First-principles data

InAl2P2As (#156)
functional: GGA-PBEsol
average volume per atom: 23 A^3/atom

W2Ta2SeSTe6 (#6)
functional: MACE-MPA-0 (machine-learned potential)
average volume per atom: 27 A^3/atom

Zn2In2Se3S (#123)
functional: GGA-PBEsol
B0: 73 GPa

Cs2TiCl4Br2 (Imm2), (110) surface, 6.0 Å film
functional: GGA-PBE
ionization energy: 6.3 eV